* Li3Cu3V2Se8 (space group R3m): r2SCAN calculated band gap 1.19 eV
* TaCuRb2S4 (space group Fddd, No. 70): DD-r2SCANH with spin-orbit coupling calculated band gap 4.28 eV
* ZnLa2O4 (space group Cmce, No. 64): HSE06 calculated band gap 3.28 eV
* Zn2HgS3 (space group P6_1, No. 169): r2SCAN+rVV10 calculated band gap 1.55 eV
* NaKSO4 (space group P3m1, No. 156): HSE06 calculated band gap 7.22 eV
* WTaKO6 (space group R3m, No. 160): r2SCAN calculated band gap 2.34 eV
* TlBiTe2 (space group R-3m): HSE06 with spin-orbit coupling calculated band gap 0.00 eV
* LiBaCl3 (space group R-3c): HSE06 calculated band gap 6.32 eV